Simulation summary

Formula  Symmetry  Case  Theory  Remark  Result
non-crystalline Si3N4 with 4.3 surface NH2 and 4.3 surface NH per square nanometer  -  reaction PhCOOH → C7H5O2* + H* (by O-H scission, opening one of the surface's Si-N bonds; PhCOOH = benzoic acid), 1.16 nm² slab cell, gas phase at 10 Pa  transition-state theory on r²SCAN+rVV10  this method missed its lab check on sticking probabilities; its edge-sharing tetrahedra may be unusually reactive; one patch of a glass that a learned potential made; the saddle covers only part of the step; the slab has a lower form; with estimated vibrations  Arrhenius activation energy of the reaction from the adsorbed state at 250 °C 0.52 eV; log₁₀ of the Arrhenius prefactor for the surface reaction starting from the adsorbed state, in s⁻¹, at 250 °C 12.8; log10 k_fwd (k_fwd in s⁻¹, adsorbed reactant) at 250 °C 7.8; log10 of the reverse rate constant in s⁻¹ at 250 °C 6.2; log10 of forward reaction events per site per second at 250 °C, disregarding the reverse reaction 4.2
cleavage of adsorbed AlH(hfac) into surface-bound AlH and hexafluoroacetylacetonate fragments on Rh(111)  -  hfac: hexafluoroacetylacetonate  harmonic transition-state theory on optB88-vdW//rev-vdW-DF2  the same calculation in rev-vdW-DF2 missed its lab check on barriers; only an estimate, as no saddle converged  log10(kf/s⁻¹) at 200 °C -4.9; log10(kf/s⁻¹) at 300 °C -1.7; log10(kf/s⁻¹) at 400 °C 0.6; log10 of the reverse rate constant in s⁻¹ at 300 °C, per site at unit coverages 9.7
Cu(100) (clean surface)  -  ordered monolayer of the phosphonic acid C12H11O3P (R-PO(OH)2 → RPO3H* + ½ H2, R = biphenyl-4-yl), packing density 4.51 molecules/nm², 2 per supercell  rev-vdW-DF2  this kind of calculation missed its lab check  monolayer height, measured from the uncoated surface's highest atom to the molecules' highest atom with H omitted 11.4 Å
Ru3ScC  Pm-3m  r²SCAN geometry  HSE  -  ρλ at constant λ 15.3 ×10⁻¹⁶ Ω m²
amorphous InGaZnO4 (cooled at 270 K/ps)  -  Zn atom (with a share of the trapped electrons; neighbours O at 1.98, 2.17 and 2.20 Å; nearest metal In at 2.58 Å; 1.57 Å from the defect) at an O vacancy holding one H (charge -1; as H on metal; the missing O was bonded to 1 In, 1 Ga and 1 Zn; nearest metals Zn at 1.6 Å, In at 2.0 Å, Ga at 2.5 Å, Zn at 3.1 Å and Zn at 3.5 Å)  LAK on r²SCAN geometries  such values missed their lab check; a learned potential made the glass; it may ionize in a larger cell; metals trap two of the electrons, and in HSE06 such forms are almost never as stable as charge +1; includes a lasting rearrangement of the glass  ⁶⁷Zn quadrupolar coupling constant C_Q -26.4 MHz; ηQ 0.52
methyl-functionalized amorphous SiO2 (model of SiOCH) with 2.8 Si-CH3/nm² and 1.4 OH/nm²  -  reaction O-[C4H12NSi]* + Ru(EtCp)(dmpd) → O-Ru(EtCp)* + [C4H12NSi]dmpd (Ru(EtCp)(dmpd) = (2,4-dimethylpentadienyl)(ethylcyclopentadienyl)ruthenium) at a full inhibitor layer of bis(dimethylamino)dimethylsilane (bound by SiMe2(NMe2)2 + H* → SiC4H12N* + C2H7N; 0.7 per nm²), 1.45 nm² slab cell, gas phase at 10 Pa  transition-state theory on ωB97M-V//r²SCAN+rVV10  not checked against measurements; a higher saddle may lie on the way; one patch of a glass that a learned potential made; the slab may have a lower form; with estimated vibrations  common logarithm of the net per-site reaction rate in s⁻¹ at 150 °C, competition from other reactions ignored -32.8; common logarithm of the net per-site reaction rate in s⁻¹ at 250 °C, competition from other reactions ignored -26.8; common logarithm of the net per-site reaction rate in s⁻¹ at 350 °C, competition from other reactions ignored -22.7
ferroelectric orthorhombic hafnium dioxide  -  Al_Hf, charge +1, spin 1, about C1 symmetry, nucleus: O with 1 Al at 2.02 Å and 2 Hf at 2.16 to 2.31 Å, with the most spin, mean of 2 alike  r²SCAN on HSE06 geometries  a lower, rearranged state exists; the electron may be partly the host's own  oxygen-17 quadrupole coupling constant (QCC) -11.6 MHz; integrated spin magnetization in the atom's Voronoi volume 0.728 electrons
reaction iPr-amd* → CH3CH(CH3)NC(CH2)NCH(CH3)CH3* + H* on Si-terminated NiSi2(111)  -  iPr-amd: N,N'-diisopropylacetamidinate  harmonic transition-state theory on optB88-vdW//rev-vdW-DF2  the same calculation in rev-vdW-DF2 missed its lab check on barriers  log10(kf/s⁻¹) at 200 °C 5.4; log10(kf/s⁻¹) at 300 °C 6.7; log10(kf/s⁻¹) at 400 °C 7.6; log10 of the reverse rate constant in s⁻¹ at 300 °C, per site at unit coverages 6.5
the gas-phase dissociative ionization e⁻ + W(vinyl)Cl5 → WCl5 + C2H3⁺ + 2 e⁻  -  -  PBE0-D3(BJ)//ωB97X-D3(BJ)  not checked against measurements  thermochemical reaction threshold ΔE(0 K) 10.11 eV
non-crystalline In–Ga–Zn oxide with [In]:[Ga]:[Zn] = 10:1:1  -  O atom (bonded to 2 In and 1 Ga; to 3 In and 1 Ga without the defect; 3.74 Å from the defect) at interstitial H (charge -1; as H on metal; nearest metals In at 1.8 Å, In at 2.7 Å, In at 2.7 Å, In at 3.1 Å and In at 3.1 Å)  r²SCAN  not checked against measurements; a learned potential made the glass; usually not the lowest form at this charge; without the cell's charged background, about 0.2 eV higher per unit of positive charge; with the core hole its sign may differ  initial-state O 1s core-level binding energy shift relative to the O average in the defect-free film -0.23 eV; O 1s binding energy shift in the initial-state approximation, relative to the same atom without the defect -0.32 eV
clean Si(001)-(2×1) surface, εxx = εyy = +1.5%  -  reaction Ge (second layer) + Si (top layer) → Ge (top layer) + Si (second layer) (direct exchange between the top two layers; the two bonded atoms swap places directly, with no adatom or vacancy to help), 2.44 nm² surface cell  rev-vdW-DF2//r²SCAN+rVV10  not checked against measurements; a bare dimer is flat rather than buckled in some state; a higher saddle may lie on the way; its electronic state is in doubt; on this stretched face a flat dimer may be lower  energy barrier 1.58 eV; activation energy of the reverse reaction 1.93 eV
InGaZnO4 (R3m) containing 3.1×10²¹ cm⁻³ of F_O defects (6.25% of O sites)  -  crystal with Ga and Zn in separate layers, periodic array of neutral dopants, site beside 1 Ga and 3 Zn, at the undoped r2SCAN lattice, site symmetry 3m, no spin-orbit coupling  r²SCAN  the same calculation in HSE06 missed its lab check; another form is close in energy, and other methods may prefer it  m*_opt ∥ c (undoped host, rigid bands, same n) 1.01 m₀; conductivity effective mass perpendicular to c (pristine host, rigid-band model, same electron density) 0.561 m₀
atomic Si overlayer on NbSi2(10-12), Si-terminated surface  -  surface cell area 1.53 nm²  optB88-vdW//rev-vdW-DF2  not checked against measurements; at best metastable in rev-vdW-DF2  mean reaction energy per adsorbate for forming the adlayer from SiH4(g) and H2(g), at 15.6 nm⁻² 0.01 eV
C54 titanium disilicide  -  interstitial boron diffusion, path: the lowest for long-range travel along one line  RPBE  not checked against measurements  activation barrier for hopping 1.61 eV; migration volume ΔVm = ∂Em/∂P 5.2 Å³; biaxial strain sensitivity of the activation energy for migration, (001) plane, tension positive -119 meV/%; strain derivative of the migration barrier for uniaxial stress along [100] (tensile strain positive) -44 meV/%
gas-phase dissociative electron attachment e⁻ + iPrOH → CH3CHOH + CH3⁻  -  parent molecule: isopropanol  CCSD(T)//ωB97X-D3(BJ)  not checked against measurements  thermochemical reaction threshold ΔE(0 K) 3.62 eV
surface fragment Al(Me-amd)Cl2 on the Al/Co-terminated (110) face of CoAl  -  Me-amd: N,N'-dimethylacetamidinate  rev-vdW-DF2  this method missed its lab check on binding energies  adsorption free energy in the harmonic approximation at 200 °C and 10 Pa -0.40 eV; adsorption free energy in the harmonic approximation at 300 °C and 10 Pa -0.06 eV; adsorption free energy in the harmonic approximation at 400 °C and 10 Pa 0.27 eV